Simulation summary

## gas-phase abstraction Ir(acac)3 + CH3 → Ir(CH3C(O)CHC(CH2)O)(acac)2 + CH4, acac: acetylacetonate
PW6B95-D3(BJ)//ωB97X-D3(BJ) results
remark: the same calculation in ωB97M-V missed its lab check on activation energies
activation enthalpy at 298 K (from separated reactants, doublet path): 26.7 kJ/mol

## gas-phase exchange Mo(CH2CHCH2)Cp(CO)2 + SiCl4 = MoCpCl(CO)2 + SiCl3CH2CHCH2
PW6B95-D3(BJ)//ωB97X-D3(BJ) results
remark: not checked against measurements; part of the path wasn't followed, so the barrier may be higher
activation enthalpy at 298 K (from separated reactants, singlet path): 162.1 kJ/mol

## the gas-phase ligand exchange PtH(CH3)(CO)2 + BH3 → PtH2(CO)2 + BH2CH3
PBE0-D3(BJ)//ωB97X-D3(BJ) results
remark: not checked against measurements
activation enthalpy at 298 K (from separated reactants, singlet path): -10.1 kJ/mol

## the gas-phase protolysis SiH3Br + H2 → SiH4 + HBr
PBE0-D3(BJ)//ωB97X-D3(BJ) results
remark: the same calculation in ωB97M-V missed its lab check on activation energies
activation enthalpy at 298 K (from separated reactants, singlet path): 204.8 kJ/mol

## vapor-phase ligand metathesis of SiCl3CH2CH3 with Zn(C2H5)2 giving SiCl2(CH2CH3)2 and Zn(C2H5)Cl
r2SCAN-D4//ωB97X-D3(BJ) results
remark: not checked against measurements
activation enthalpy at 298 K (from separated reactants, singlet path): 86.1 kJ/mol

## the gas-phase ligand exchange Ti(CH3)Cl3 + BCl3 → TiCl4 + BCl2CH3
PW6B95-D3(BJ)//ωB97X-D3(BJ) results
remark: not checked against measurements
activation enthalpy at 298 K (from separated reactants, singlet path): 63.2 kJ/mol

## AlH(CH3)2(g) + CH3C(O)OH(g) → AlH(CH3C(O)O)(CH3)(g) + CH4(g)
ωB97M-V//ωB97X-D3(BJ) results
remark: this method missed its lab check on activation energies
activation enthalpy at 298 K (from separated reactants, singlet path): -82.5 kJ/mol

## gas-phase proton-transfer reaction WO(NH2)2F2 + NH3 → WO(NH2)3F + HF
PW6B95-D3(BJ)//ωB97X-D3(BJ) results
remark: the same calculation in ωB97M-V missed its lab check on activation energies; the saddle lies below the separated products
activation enthalpy at 298 K (from separated reactants, singlet path): 37.0 kJ/mol

## gas-phase proton-transfer reaction WO(OH)F3 + H2O → WO(OH)2F2 + HF
CCSD(T)//ωB97X-D3(BJ) results
remark: the same calculation in ωB97M-V missed its lab check on activation energies; the saddle lies below the separated products; its basis overbinds saddles with such heavy atoms, so the barrier is probably too low
activation enthalpy at 298 K (from separated reactants, singlet path): -0.8 kJ/mol

## gas-phase oxidative addition Mo(EtCp)2 + CH4 → MoH(EtCp)2(CH3)
r2SCAN-D4//ωB97X-D3(BJ) results
remark: the same calculation in ωB97M-V missed its lab check on activation energies
activation enthalpy at 298 K (from separated reactants, singlet path): 51.0 kJ/mol

## gas-phase proton-transfer reaction Ga(C2H5)I2 + HI → GaI3 + C2H6
CCSD(T)//ωB97X-D3(BJ) results
remark: the same calculation in ωB97M-V missed its lab check on activation energies; its basis overbinds saddles with such heavy atoms, so the barrier is probably too low
activation enthalpy at 298 K (from separated reactants, singlet path): 44.1 kJ/mol

## the gas-phase addition RuOF4 + H2S → Ru(OH)(SH)F4
r2SCAN-D4//ωB97X-D3(BJ) results
remark: not checked against measurements; spin-contaminated; a far lower saddle may exist
activation enthalpy at 298 K (from separated reactants, triplet path): 50.3 kJ/mol

## the gas-phase protolysis Ti(CH3)Cl3 + N2H4 → Ti(NH2NH)Cl3 + CH4
PW6B95-D3(BJ)//ωB97X-D3(BJ) results
remark: the same calculation in ωB97M-V missed its lab check on activation energies
activation enthalpy at 298 K (from separated reactants, singlet path): 19.6 kJ/mol

## abstraction reaction CrO2Cl2 + SiH3 → CrO2Cl + SiH3Cl in the gas phase
PW6B95-D3(BJ)//ωB97X-D3(BJ) results
remark: the same calculation in ωB97M-V missed its lab check on activation energies
activation enthalpy at 298 K (from separated reactants, doublet path): -29.3 kJ/mol

## the gas-phase reaction MoOCl4 + Si(OCH3)(OSiH3)3 → Mo(OSi(OSiH3)3)(CH3O)Cl4, second reactant: a molecular model of a methoxy group; surface modeled: silica
PW6B95-D3(BJ)//ωB97X-D3(BJ) (ωB97X-V for some structures) results
remark: not checked against measurements
activation enthalpy at 298 K (from separated reactants, singlet path): 46.6 kJ/mol

## gas-phase proton-transfer reaction Al(C2H5)(OH)2 + H2O → Al(OH)3 + C2H6
r2SCAN-D4//ωB97X-D3(BJ) results
remark: the same calculation in ωB97M-V missed its lab check on activation energies
activation enthalpy at 298 K (from separated reactants, singlet path): -25.0 kJ/mol

## abstraction reaction TiF4 + GeH3 → TiF3 + GeH3F in the gas phase
r2SCAN-D4//ωB97X-D3(BJ) results
remark: the same calculation in ωB97M-V missed its lab check on activation energies; the saddle lies below the separated products
activation enthalpy at 298 K (from separated reactants, doublet path): 33.1 kJ/mol

## bimolecular oxidative-addition reaction between RhH(CO)3(g) and Cl2(g) producing RhHCl2(CO)3(g)
PBE0-D3(BJ)//ωB97X-D3(BJ) results
remark: the same calculation in ωB97M-V missed its lab check on activation energies; spin-contaminated
activation enthalpy at 298 K (from separated reactants, singlet path): 67.0 kJ/mol

## vapor-phase protonolysis CpRh(η⁴-C4H6) + HCl → Rh(CH2CHCHCH2)Cl + CpH
ωB97M-V//ωB97X-D3(BJ) results
remark: this method missed its lab check on activation energies; part of the path wasn't followed, so the barrier may be higher
activation enthalpy at 298 K (from separated reactants, singlet path): 101.4 kJ/mol

## gas-phase proton-transfer reaction SnCl2 + PH3 → Sn(PH2)Cl + HCl
CCSD(T)//ωB97X-D3(BJ) results
remark: the same calculation in ωB97M-V missed its lab check on activation energies; the saddle lies below the separated products; its basis overbinds saddles with such heavy atoms, so the barrier is probably too low
activation enthalpy at 298 K (from separated reactants, singlet path): 83.0 kJ/mol

## gas-phase protolysis Ru(CH3)Cp(CO)2 + CH3OH → Ru(CH3O)(CH3)(CO)2 + CpH
r2SCAN-D4//ωB97X-D3(BJ) results
remark: the same calculation in ωB97M-V missed its lab check on activation energies; the saddle lies below the separated products
activation enthalpy at 298 K (from separated reactants, singlet path): 96.0 kJ/mol

## abstraction B(CH3)3(g) + O(g) → B(CH2)(CH3)2(g) + OH(g)
PW6B95-D3(BJ)//ωB97X-D3(BJ) results
remark: the same calculation in ωB97M-V missed its lab check on activation energies
activation enthalpy at 298 K (from separated reactants, triplet path): 2.4 kJ/mol

## gas-phase reaction CoCp2 + SiCl(OSiH3)3 → CoCpCl + Si(OSiH3)3(cyclo[CHCHCHCHCH]), second reactant: a molecular model of a chloride; surface modeled: silica
ωB97M-V//ωB97X-D3(BJ) results
remark: not checked against measurements; part of the path wasn't followed, so the barrier may be higher
activation enthalpy at 298 K (from separated reactants, doublet path): 149.6 kJ/mol

## the gas-phase oxidative addition Rh(hfac)(CO)2 + NH3 → RhH(hfac)(NH2)(CO)2, hfac: hexafluoroacetylacetonate
r2SCAN-D4//ωB97X-D3(BJ) results
remark: the same calculation in ωB97M-V missed its lab check on activation energies
activation enthalpy at 298 K (from separated reactants, singlet path): 139.6 kJ/mol